{"formula": "hafnium vanadium iridium oxide (Hf2VIrO8)", "sg": "Cmm2, #35", "xc": "PET-OMAD-S (machine-learned potential)", "lowest optical-branch frequency at the BZ center (negative for an imaginary mode) [cm^-1]": -41.32}
{"formula": "intermetallic La5Ga", "sg": "Cmmm, #65", "xc": "DFT-PBEsol", "remark": "doubtful: it relaxed to a cell whose proportions differ from the given one's by over 8%", "lowest optical-branch frequency at the BZ center (negative for an imaginary mode) [cm^-1]": 24.40}
{"formula": "Hf2SnS4Se2", "sg": "P-3m1, #164", "case": "applied [0001]–[1-100] shear of +1.8%", "xc": "r2SCAN+D3(BJ)", "lowest optical-branch frequency at the BZ center (negative for an imaginary mode) [cm^-1]": 15.47}
{"formula": "gadolinium tin carbide (GdSnC)", "sg": "P4/nmm, #129", "case": "lattice parameters set to GdSnO values", "xc": "DFT-HSE06", "lowest optical-branch frequency at the BZ center (negative for an imaginary mode) [cm^-1]": 52.36}